Q: What does transition-state theory on HSE06-D3(BJ)//r2SCAN+rVV10 give for the reaction O-H* + MoCl5 → O-MoCl4* + HCl at a full inhibitor layer of (dimethylamino)trimethylsilane (bound by SiMe3(NMe2) + H* → SiC3H9* + C2H7N; 2.8 per nm²) on amorphous SiO2 with 4.1 OH per nm² (1.45 nm² cell, gas at 10 Pa) (remark: not checked against measurements; an unconfirmed saddle; one patch of a glass that a learned potential made; the separated products may be too high; the slab has a lower form; with estimated vibrations)?
A: The log₁₀ of the net reaction rate per surface site (s⁻¹) at 250 °C, side reactions ignored is -17.6, the log₁₀ of the net reaction rate per surface site (s⁻¹) at 400 °C, side reactions ignored is -13.8 and the log₁₀ of the net reaction rate per surface site (s⁻¹) at 550 °C, side reactions ignored is -11.4.